Calculated properties

According to ωB97M-V/SMD//B3LYP-D4, the second transition state in the aqueous cleavage of the Si-O bond of Si(OH)3-OPO(OH)2 (a cluster model of phosphosilicate glass) by HF (3 further explicit waters, etchant at 1 mol/L, associative path; at this point: Si-O breaks) has a Si-O Wiberg bond order (bond to the leaving group) of 0.20, a net atomic charge of the silicon centre from intrinsic atomic orbitals of 1.97 e and a q_IAO(leaving O) of -1.00 e.
According to ωB97M-V/SMD//B3LYP-D4, the intermediate in the aqueous cleavage of the Si-O bond of Si(NH2)(OH)2-OSiH3 (a cluster model of silicon oxynitride) by water (3 further explicit waters, in pure water, associative path; at this point: adduct) has a Si-O Wiberg bond order (bond to the leaving group) of 0.59, a net atomic charge of the silicon centre from intrinsic atomic orbitals of 1.85 e and a q_IAO(leaving O) of -1.04 e.
According to ωB97M-V/SMD//B3LYP-D4, the third transition state in the aqueous cleavage of the Si-O bond of Si(OH)3-OSiH3 (a cluster model of SiO2) by water (helped by NH4⁺) (3 further explicit waters, etchant at 1 mol/L, associative path; at this point: Si-O breaks) has a Si-O Wiberg bond order (bond to the leaving group) of 0.24, a net atomic charge of the silicon centre from intrinsic atomic orbitals of 1.90 e and a q_IAO(leaving O) of -0.86 e.
At the ωB97M-V/SMD//B3LYP-D4 level, the first transition state in the aqueous cleavage of the Si-O bond of SiH-O at a corner of the cage Si4O6, whose other corners bear H (a cluster model of hydrogen silsesquioxane) by HF with H3O⁺ (3 further explicit waters, etchant at 1 mol/L, its parts already together, associative path; at this point: Si-F forms and H transfer) shows a Si-O Wiberg bond order (bond to the leaving group) of 0.69, a net atomic charge of the silicon centre from intrinsic atomic orbitals of 1.62 e, a q_IAO(leaving O) of -1.01 e and a Wiberg bond index of the forming Si–F bond of 0.18.
According to ωB97M-V/SMD//B3LYP-D4, the fourth transition state in the aqueous cleavage of the Si-O bond of SiF3-OPO(OH)2 (a cluster model of phosphosilicate glass) by HF2⁻ (3 further explicit waters, etchant at 1 mol/L, associative path; at this point: Si-O breaks and H transfer) has a Si-O Wiberg bond order (bond to the leaving group) of 0.58, a net atomic charge of the silicon centre from intrinsic atomic orbitals of 2.04 e and a q_IAO(leaving O) of -0.98 e.
At the ωB97M-V/SMD//B3LYP-D4 level, the third transition state in the aqueous cleavage of the Si-O bond of Si(OH)3-OGe(OH)3 (a cluster model of SiGe's oxide) by HF with H3O⁺ (3 further explicit waters, etchant at 1 mol/L, its parts already together, associative path; at this point: Si-O breaks) shows a Si-O Wiberg bond order (bond to the leaving group) of 0.19, a net atomic charge of the silicon centre from intrinsic atomic orbitals of 1.98 e and a q_IAO(leaving O) of -0.83 e.
At the ωB97M-V/SMD//B3LYP-D4 level, the first intermediate in the aqueous cleavage of the Si-O bond of Si(C3H7)(OH)2-OSiH3 (a cluster model of a low-k film or a silane's monolayer) by HF with H3O⁺ (3 further explicit waters, etchant at 1 mol/L, its parts already together, associative path; at this point: adduct) shows a Si-O Wiberg bond order (bond to the leaving group) of 0.71, a net atomic charge of the silicon centre from intrinsic atomic orbitals of 1.83 e, a q_IAO(leaving O) of -1.01 e and a Wiberg bond index of the newly formed Si–F bond of 0.51.
At the ωB97M-V/SMD//B3LYP-D4 level, the first intermediate in the aqueous cleavage of the Si-O bond of Si(NH2)2(OH)-OSiH3 (a cluster model of silicon oxynitride) by HF (3 further explicit waters, etchant at 1 mol/L, associative path; at this point: adduct) shows a Si-O Wiberg bond order (bond to the leaving group) of 0.65, a net atomic charge of the silicon centre from intrinsic atomic orbitals of 1.81 e and a q_IAO(leaving O) of -1.03 e.
At the ωB97M-V/SMD//B3LYP-D4 level, the third transition state in the aqueous cleavage of the Si-O bond of Si((CH2)3NH2)(OH)2-OSiH3 (a cluster model of a low-k film or a silane's monolayer) by water (3 further explicit waters, in pure water, associative path; at this point: Si-O breaks) shows a Si-O Wiberg bond order (bond to the leaving group) of 0.23, a net atomic charge of the silicon centre from intrinsic atomic orbitals of 1.78 e and a q_IAO(leaving O) of -1.06 e.
According to ωB97M-V/SMD//B3LYP-D4, the second TS of F⁻-induced Si–O bond scission in aqueous SiF3-OSi(OH)F2 (a molecular model of SiO2) (3 further explicit waters, etchant at 1 mol/L, associative path; at this point: Si-F forms and H transfer) has a Si-O Wiberg bond order (bond to the leaving group) of 0.56, a net atomic charge of the silicon centre from intrinsic atomic orbitals of 1.98 e, a q_IAO(leaving O) of -1.03 e and a Wiberg bond index of the forming Si–F bond of 0.20.
At the ωB97M-V/SMD//B3LYP-D4 level, the first intermediate in the aqueous cleavage of the Si-O bond of Si(OH)3-OAl(OH)3⁻ (a cluster model of a silicate of Al) by water (helped by H3PO4) (3 further explicit waters, etchant at 1 mol/L, associative path; at this point: adduct) shows a Si-O Wiberg bond order (bond to the leaving group) of 0.59, a net atomic charge of the silicon centre from intrinsic atomic orbitals of 1.89 e and a q_IAO(leaving O) of -0.90 e.
According to ωB97M-V/SMD//B3LYP-D4, the fourth transition state in the aqueous cleavage of the Si-O bond of Si(OSiH3)3-OH (a cluster model of SiO2) by NH3 (3 further explicit waters, etchant at 1 mol/L, associative path; at this point: Si-O breaks) has a Si-O Wiberg bond order (bond to the leaving group) of 0.15, a net atomic charge of the silicon centre from intrinsic atomic orbitals of 1.82 e and a q_IAO(leaving O) of -0.76 e.
According to ωB97M-V/SMD//B3LYP-D4, the first intermediate in the aqueous cleavage of the Si-O bond of Si(OSiH3)(OH)2-OSiH3 (a cluster model of SiO2) by water (helped by H2PO4⁻) (3 further explicit waters, etchant at 1 mol/L, associative path; at this point: adduct) has a Si-O Wiberg bond order (bond to the leaving group) of 0.68, a net atomic charge of the silicon centre from intrinsic atomic orbitals of 1.86 e and a q_IAO(leaving O) of -1.02 e.
At the ωB97M-V/SMD//B3LYP-D4 level, the first transition state in the aqueous cleavage of the Si-O bond of Si(CH2CH2CF3)(OH)2-OSiH3 (a cluster model of a low-k film or a silane's monolayer) by F⁻ (3 further explicit waters, etchant at 1 mol/L, associative path; at this point: Si-F forms) shows a Si-O Wiberg bond order (bond to the leaving group) of 0.60, a net atomic charge of the silicon centre from intrinsic atomic orbitals of 1.80 e, a q_IAO(leaving O) of -1.04 e and a Wiberg bond index of the forming Si–F bond of 0.25.
At the ωB97M-V/SMD//B3LYP-D4 level, the second transition state in the aqueous cleavage of the Si-O bond of Si(OH)-O at a corner of the cage Si4O6, whose other corners bear H (a cluster model of SiO2) by HF2⁻ (3 further explicit waters, etchant at 1 mol/L, associative path; at this point: Si-O breaks) shows a Si-O Wiberg bond order (bond to the leaving group) of 0.25, a net atomic charge of the silicon centre from intrinsic atomic orbitals of 1.94 e and a q_IAO(leaving O) of -1.05 e.
According to ωB97M-V/SMD//B3LYP-D4, intermediate IM2 in the attack of HF on Si(OSiH3)2(OH)-OH (a molecular model of SiO2) leading to Si–O cleavage in water (3 further explicit waters, etchant at 1 mol/L, associative path; at this point: adduct) has a Si-O Wiberg bond order (bond to the leaving group) of 0.42, a net atomic charge of the silicon centre from intrinsic atomic orbitals of 1.92 e, a q_IAO(leaving O) of -0.72 e and a Wiberg bond index of the newly formed Si–F bond of 0.49.
According to ωB97M-V/SMD//B3LYP-D4, the third transition state in the aqueous cleavage of the Si-O bond of SiF2-O in the ring SiF2O(SiH2O)4 (a cluster model of SiO2) by water (helped by H3PO4) (3 further explicit waters, etchant at 1 mol/L, associative path; at this point: Si-O breaks) has a Si-O Wiberg bond order (bond to the leaving group) of 0.24, a net atomic charge of the silicon centre from intrinsic atomic orbitals of 2.00 e and a q_IAO(leaving O) of -0.87 e.
At the ωB97M-V/SMD//B3LYP-D4 level, the first intermediate in the aqueous cleavage of the Si-O bond of Si(NH2)3-OSiH3 (a cluster model of silicon oxynitride) by acid hydrolysis with H3O⁺ (3 further explicit waters, etchant at 1 mol/L, associative path; at this point: adduct) shows a Si-O Wiberg bond order (bond to the leaving group) of 0.66, a net atomic charge of the silicon centre from intrinsic atomic orbitals of 1.76 e and a q_IAO(leaving O) of -1.02 e.
At the ωB97M-V/SMD//B3LYP-D4 level, the second transition state in the aqueous cleavage of the Si-O bond of Si(CH3)2(OH)-OSiH3 (a cluster model of a low-k organosilicate) by F⁻ (3 further explicit waters, etchant at 1 mol/L, associative path; at this point: Si-O breaks) shows a Si-O Wiberg bond order (bond to the leaving group) of 0.22, a net atomic charge of the silicon centre from intrinsic atomic orbitals of 1.72 e and a q_IAO(leaving O) of -1.02 e.
According to ωB97M-V/SMD//B3LYP-D4, the second intermediate in the aqueous cleavage of the Si-O bond of Si(OH)2F-OSi(OH)3 (a cluster model of SiO2) by water (helped by H2SO4) (3 further explicit waters, etchant at 1 mol/L, its parts already together, associative path; at this point: adduct) has a Si-O Wiberg bond order (bond to the leaving group) of 0.51, a net atomic charge of the silicon centre from intrinsic atomic orbitals of 1.93 e and a q_IAO(leaving O) of -1.01 e.
At the ωB97M-V/SMD//B3LYP-D4 level, the first intermediate in the aqueous cleavage of the Si-O bond of Si(OSiH3)F2-OSiH3 (a cluster model of SiO2) by NH2O⁻ (3 further explicit waters, etchant at 1 mol/L, associative path; at this point: adduct) shows a Si-O Wiberg bond order (bond to the leaving group) of 0.65, a net atomic charge of the silicon centre from intrinsic atomic orbitals of 1.93 e and a q_IAO(leaving O) of -1.01 e.
According to ωB97M-V/SMD//B3LYP-D4, the second transition state in the aqueous cleavage of the Si-O bond of Si(OH)3-OHf(OH)3 (a cluster model of a silicate of Hf) by H3PO4 (3 further explicit waters, etchant at 1 mol/L, associative path; at this point: Si-O breaks) has a Si-O Wiberg bond order (bond to the leaving group) of 0.23, a net atomic charge of the silicon centre from intrinsic atomic orbitals of 1.90 e and a q_IAO(leaving O) of -0.80 e.
At the ωB97M-V/SMD//B3LYP-D4 level, the intermediate in the aqueous cleavage of the Si-O bond of Si(OH)3-OPO(OH)2 (a cluster model of phosphosilicate glass) by OH⁻ (3 further explicit waters, etchant at 1 mol/L, associative path; at this point: adduct) shows a Si-O Wiberg bond order (bond to the leaving group) of 0.45, a net atomic charge of the silicon centre from intrinsic atomic orbitals of 1.87 e and a q_IAO(leaving O) of -0.99 e.
At the ωB97M-V/SMD//B3LYP-D4 level, the second intermediate in the aqueous cleavage of the Si-O bond of Si(C3H7)(OH)2-OSiH3 (a cluster model of a low-k film or a silane's monolayer) by HF (3 further explicit waters, etchant at 1 mol/L, associative path; at this point: adduct) shows a Si-O Wiberg bond order (bond to the leaving group) of 0.31, a net atomic charge of the silicon centre from intrinsic atomic orbitals of 1.83 e, a q_IAO(leaving O) of -0.85 e and a Wiberg bond index of the newly formed Si–F bond of 0.52.